Computed values

Ca₂AgAuSb₂ in Pm, monoclinic; r2SCAN+rVV10; average volume per atom: 26 Å³/atom
Na₂SiO₂(OH)₂·5H₂O in P2₁, monoclinic; HSE06; computed band gap: 6.6 eV